Formula, Symmetry, Method, Result
CuAg4, I4/mmm, r2SCAN meta-GGA, ħω_p 8.47 eV; Fermi velocity vF (rms) 13.0 ×10⁵ m/s; ρ0 × λ 9.22 ×10⁻¹⁶ Ω m²; smallest intraband plasma frequency 8.30 eV; largest principal value of ωp 8.81 eV; ρ × λ (best axis) 9.07 ×10⁻¹⁶ Ω m²
TmCu2In, Fm-3m, r2SCAN meta-GGA, ħω_p 5.30 eV; Fermi velocity vF (rms) 7.47 ×10⁵ m/s; ρ0 × λ 13.9 ×10⁻¹⁶ Ω m²